Simulation summary

crystal & space group & case & functional & remark & formation energy per atom [eV per atom] \\
\hline
(Al0.9375Co0.0625)2O3 & R-3c & random substitutional alloy & DFT-r2SCAN & - & -3.2 \\
skutterudite Co2Ge3S3 & R-3 & - & DFT-r2SCAN & - & -0.4 \\
Fe1 Mo1 P1 & Pnma & - & DFT-r2SCAN & - & -0.5 \\
Zn0.933Sn0.067O & P6_3mc & random substitutional alloy & DFT-r2SCAN & The cell didn't keep the structure that is given, since its atoms moved up to 1.1 Å from their sites, so its values are those of a distorted form; The semilocal gap was 0.29 eV narrower at other k-points than at the end members' valleys, so the gap is too wide by about that & -1.6 \\
Ba2 O4 Ta1 & I4/mmm & - & DFT-r2SCAN & - & -3.0 \\
RhGa0.733Mg0.267 & Pm-3m & random alloy & DFT-r2SCAN & - & -0.8 \\
Zn0.875Cu0.125O & P6_3mc & random substitutional alloy & DFT-r2SCAN & - & -1.5 \\
β-bismuth ferrite & - & - & r2SCAN+U & - & -1.5 \\